Computed values

PdSiS2Te (space group C2/m) by r2SCAN meta-GGA → calculated band gap Eg 1.13 eV
V6GaIr (space group Pm-3) by DFT-LDA → density of electronic states g(E) within roughly 0.2 eV on either side of the Fermi level 1.016 states/eV per atom
AlBN2 (space group P-4m2), +3% biaxial strain in the (110) plane, other dimensions held by WC → conduction-band effective mass 0.41 m_e
C26H34N4 (space group P-1) by GAM (remark: doubtful) → conduction-band effective mass 2.74 m_e